{"compound": "C₁₉H₁₃BrO", "space_group": "P1̄, #2", "method": "r²SCAN+rVV10", "mean electron mass [electron masses]": 16.00}
{"compound": "Fr2SnAs2S6", "space_group": "P-3m1", "method": "r²SCAN+rVV10", "mean electron mass [electron masses]": 0.25}
{"compound": "GaZrBr₇", "space_group": "Pc, #7", "method": "r²SCAN+rVV10", "mean electron mass [electron masses]": 5.00}
{"compound": "alpha-ZnP₂O₆", "method": "r2SCAN", "mean electron mass [electron masses]": 0.48}
{"compound": "EuBiO₂I", "space_group": "P2₁/m, #11", "method": "r2SCAN", "mean electron mass [electron masses]": 0.94}
{"compound": "Rb₂SmAcTe₄", "space_group": "P2/m, #10", "method": "r²SCAN+rVV10", "mean electron mass [electron masses]": 0.55}
{"compound": "IF₃", "space_group": "Pnma, #62", "method": "r²SCAN+rVV10", "mean electron mass [electron masses]": 1.20}
{"compound": "RbBiTe₂", "space_group": "R3̄m, #166", "method": "r²SCAN+rVV10", "mean electron mass [electron masses]": 0.19}
{"compound": "Mn₂VO₄", "space_group": "P1, #1", "method": "r²SCAN+U", "mean electron mass [electron masses]": 24.00}
{"compound": "Sb₃PoO₉", "space_group": "Cmcm, #63", "method": "r2SCAN", "mean electron mass [electron masses]": 3.40}
{"compound": "KZn₄AsP₂", "space_group": "R3̄m, #166", "method": "r2SCAN", "mean electron mass [electron masses]": 0.32}
{"compound": "C₃₀H₄₁KO₆Si", "space_group": "R3m, #160", "method": "r²SCAN+rVV10", "mean electron mass [electron masses]": 40.00}
{"compound": "BiMgIO₆", "space_group": "P312, #149", "method": "r2SCAN", "mean electron mass [electron masses]": 0.69}
{"compound": "Cs₂RbBi₂Cl₉", "space_group": "P321, #150", "method": "r²SCAN+rVV10", "mean electron mass [electron masses]": 0.72}
{"compound": "InGaSe3", "space_group": "C2/m", "method": "r²SCAN+rVV10", "mean electron mass [electron masses]": 0.16}
{"compound": "GeSe", "space_group": "Pmmn, #59", "method": "r2SCAN", "mean electron mass [electron masses]": 0.19}
{"compound": "Cs₂Ca₂Be₃F₁₂", "space_group": "P2₁3, #198", "method": "r2SCAN", "mean electron mass [electron masses]": 0.56}
{"compound": "Sr₃YCrO₆", "space_group": "R3̄c, #167", "method": "r²SCAN+U", "mean electron mass [electron masses]": 2.30}
{"compound": "CsBaZnF₆", "space_group": "Imma, #74", "method": "r2SCAN", "mean electron mass [electron masses]": 20.00}
{"compound": "LaTiNbO6", "space_group": "C2", "method": "r2SCAN", "mean electron mass [electron masses]": 5.80}
{"compound": "CdBeBr₄", "space_group": "P4̄2c, #112", "method": "r²SCAN+rVV10", "mean electron mass [electron masses]": 0.33}
{"compound": "TlSnHF₆", "space_group": "P1, #1", "method": "r2SCAN", "mean electron mass [electron masses]": 0.86}
{"compound": "Fr₂NpCl₆", "space_group": "P3̄m1, #164", "method": "r²SCAN+rVV10", "mean electron mass [electron masses]": 14.00}
{"compound": "RbBaGaF6", "space_group": "P-31c", "method": "r2SCAN", "mean electron mass [electron masses]": 0.53}
{"compound": "Sr₂BeHfS₅", "space_group": "Cmc2₁, #36", "method": "r2SCAN", "mean electron mass [electron masses]": 0.52}
{"compound": "Ba2GaSbO6", "space_group": "Fm-3m", "method": "r2SCAN", "mean electron mass [electron masses]": 0.19}
{"compound": "K2U(BO3)2", "space_group": "R-3m", "method": "r²SCAN+U", "mean electron mass [electron masses]": 2.40}
{"compound": "Rb3CeAc2S6", "space_group": "C2/m", "method": "r²SCAN+rVV10", "mean electron mass [electron masses]": 11.00}
{"compound": "Gd₃Au₃Bi₄", "space_group": "I4̄3d, #220", "method": "r²SCAN+rVV10", "mean electron mass [electron masses]": 0.23}
{"compound": "Na₄NiU₃N₈", "space_group": "C2/m, #12", "method": "r2SCAN", "mean electron mass [electron masses]": 5.40}
{"compound": "Ca3MoO6", "space_group": "P21/c", "method": "r2SCAN", "mean electron mass [electron masses]": 1.40}
{"compound": "SiH", "space_group": "P-3m1", "method": "r²SCAN+rVV10", "mean electron mass [electron masses]": 0.31}